First-principles data

Q: What does r2SCAN give for chalcopyrite silver aluminium sulfide?
A: The static dielectric constant is 7.6.

Task: estimate the r2SCAN result for CaAgPO4 (Cmcm).
Answer: static dielectric constant 9.4

Task: estimate the r2SCAN result for calcium scandate (CaSc2O4) (Fd-3m, no. 227).
Answer: static dielectric constant 16.3

Task: estimate the r2SCAN result for BaMg2Al2N4 (Cm, no. 8).
Answer: static dielectric constant 14.6